Computed values

MgCd2Se3 (Imm2, No. 44) | HSE06 | calculated band gap 2.11 eV